Calculations on interstitial H in Ca3Al3SbSi2O14 in P321 with derived from the study of a defect (r²SCAN, against HSE06's band edges), and from the study of self-trapping (r²SCAN, with the carrier's self-interaction removed) yield a reaction energy for replacement of a hole by a proton of -1.29 eV.
With HSE06, we obtain for Pb3O4 (lead(II,IV) oxide) in P4_2/mbc, #135 a computed smallest valence-to-conduction band separation at the same k-point of 2.15 eV.
Calculations on Bi4Nd5Te in I4/m, #87 with r²SCAN+rVV10 yield a volume per atom of 33.5 A^3/atom.
With r²SCAN+rVV10, we obtain for Ge13Sb13OTe32 in P1, #1 (spin polarisation off) a volume per atom of 30.7 A^3/atom.
With r²SCAN+rVV10, we obtain for Ag5Ba in P6/mmm, #191 an incompressibility of 69 GPa.
Calculations on InCdAgS3 in I-42d, #122 with r²SCAN yield a magnetic moment per atom of 0.00 μB per atom.
With r²SCAN+rVV10, we obtain for the (111) surface of InTe in Fm-3m a specific surface energy of 0.40 J m-2.
With r²SCAN, we obtain for Nb32Mg15PbO96 in C2, #5 a magnetic moment per atom of 0.00 μB per atom.
Calculations on BiAlCa in I4/mmm, #139 with r²SCAN+rVV10 yield a modulus of rigidity of 10 GPa and a tensile modulus of 29 GPa.
Calculations on the (103) surface of FeCoB in Fmmm with r²SCAN yield a specific surface energy of 2.82 J m-2.
With r²SCAN+U ΔSCF, scaled to measurement, we obtain for LaKSiO4 in Pnma, #62 an estimated energy of the first Ce³⁺ 4f–5d absorption band of 3.41 eV.
With r²SCAN+rVV10, we obtain for Sb2Si3O9 in P6_3/m, #176 a ΔH_f of -2.49 eV/atom.
With r²SCAN, we obtain for the (010) surface of Mn4Fe8Ge3Si in C2/m a DFT-r2SCAN adsorption energy of atomic hydrogen of -0.91 eV, a DFT-r2SCAN adsorption energy of atomic sulfur of -2.96 eV and a r2SCAN adsorption energy of H relative to that of S of 2.05 eV.
Calculations on MoSr3N4 in C2/c, #15 with r²SCAN yield an incompressibility of 74 GPa.
With r²SCAN, we obtain for a (10-14)-oriented surface of NbCaN2 in R-3m, #166 a specific surface energy of 0.88 J m-2.
Calculations on a neutral Y-site vacancy (VY) in AlPtY in Pnma, #62 (yttrium-rich environment) with r²SCAN yield a formation enthalpy of 3.10 eV.
Calculations on osarsite (OsAsS) with G0W0 with spin-orbit coupling yield a computed band gap of 1.47 eV. In the lab, it shows an optical gap of 1.3 eV (298 K, approximate, diffuse reflectance).
With the study of a defect (r²SCAN, against HSE06's band edges, with one trapped carrier's self-interaction removed), we obtain for an interstitial Mg atom (Mg_i) in Ta2Ca3O8 in I4_1/a, #88 a defect formation energy at mid-gap under the most favorable growth conditions of 0.29 eV and a midgap interstitial formation energy E_form relative to the elemental phase of -1.04 eV.
Calculations on CrB-type ScSi in Cmcm with r²SCAN+rVV10 yield a modulus of rigidity of 77 GPa and a tensile modulus of 187 GPa.
With HSE06, we obtain for SnCd2GeP4 in I-4, #82 a computed band gap of 1.41 eV.
With r²SCAN, we obtain for ScTh3N in Pm-3m, #221 a density of 9.81 g cm⁻³, an energy above the convex hull of competing phases of 201 meV/atom, a cohesion energy of 6.00 eV/atom and a total DOS at the Fermi energy of 1.14 per eV per atom.
With r²SCAN+rVV10, we obtain for cubic cesium tin tribromide a density of 4.24 g cm⁻³, an energy above the convex hull of competing phases of 6 meV/atom and a cohesion energy of 3.09 eV/atom.
With the study of adsorption in HSE06+D4 (starting from r²SCAN's structures), we obtain for a (001)-oriented surface of AlInBaTe4 in P4/nbm, #125 (slab: large) a H* adsorption energy ΔE_ads (hybrid DFT, HSE06+D4) of 0.03 eV.
With r²SCAN, we obtain for a (121)-oriented surface of orthorhombic NiNdO3 a work function of 5.84 eV.
Calculations on AlCuSc in Amm2, #38 with r²SCAN yield a ΔH_f of -0.45 eV/atom.
With r²SCAN+rVV10, we obtain for CuBiSe2 in Pnma, #62 a magnetic moment per atom of 0.00 μB per atom.
With r²SCAN+rVV10, we obtain for TlUF6 in Fm-3m (remark: the magnetic order is undecided) a maximum atomic magnetic moment μ_max of 0.88 μ_B, a spontaneous magnetization of 0.05 T and a magnetic energy difference ΔE = E_other − E_FM (lowest-energy other order) of 0.0 meV per magnetic atom.
With r²SCAN, we obtain for W3Pr2O12 in C2/c, #15 (remark: 4f moments left out) a magnetic moment per atom of 0.00 μB per atom.
Calculations on SnZrO4 in P2/c, #13 with r²SCAN yield a density of 6.20 g cm⁻³, an energy above the convex hull of competing phases of 40 meV/atom and a cohesion energy of 6.12 eV/atom.
Calculations on Zn2GeSiN4 in P2_1, #4 with r²SCANh yield a volume per atom of 10.7 A^3/atom.
Calculations on a (011)-oriented surface of Cs2P3 in Fmmm, #69 with r²SCAN+rVV10 yield a specific surface energy of 0.30 J m-2.
Calculations on Gd4CaO7 in P-1, #2 with r²SCAN (on a learned potential's structures, which DFT didn't relax again where its forces were small, with any size correction from that potential's own relaxations) (remark: here with no correction for the supercell's size) yield an oxygen vacancy migration energy for three-dimensional diffusion of 1.30 eV.